Calculated properties

Q: What does GFN1-xTB (tight binding) give for a 2D slab of ZrSSe (biaxial strain ε<sub>∥</sub> = -0.8%)?
A: The theoretical E<sub>g</sub> is 0.8 eV.

Task: estimate the DFT (LDA) result for NiAg7 (Cmmm).
Answer: cell volume per atom 16 Å3/atom

Task: estimate the rVV10 result for hcp Al (#194) ((0001) plane strained biaxially by -1%).
Answer: theoretical E<sub>g</sub> 0.0 eV
Experimentally, unstrained Al (Fm-3m) has a band gap of 0 eV (a metal, no gap).

Task: estimate the EAM (force field) result for Pt (Fm-3m).
Answer: bulk modulus 281 GPa
In experiments on Pt (Fm-3m), the bulk modulus is 278 GPa (compressibility).